Simulation summary

Compound, Space group, System, Theory, Formation energy of a neutral O vacancy including the random phase approximation correction [eV]
BaZnO2, "P3121, trigonal", neutral V_O center, r2SCAN with the RPA's correction, 4.80
rutile SnO2, -, neutral V_O center, r2SCAN with the RPA's correction, 4.90
ZnMnO3, R-3, neutral O vacancy, r2SCAN with the RPA's correction, 3.43
Cu2InO4, "I41/a, tetragonal", neutral V_O center, r2SCAN with the RPA's correction, 1.84
VSiO3, C2/c, neutral O vacancy, r2SCAN with the RPA's correction, 5.62
BaAg2O2, "I41/amd, tetragonal", neutral V_O center, r2SCAN with the RPA's correction, 3.02
Ti3CO2, "Fddd, orthorhombic", neutral V_O center, r2SCAN with the RPA's correction, 4.86
cubic perovskite SrTiO3, -, neutral V_O center, r2SCAN with the RPA's correction, 5.04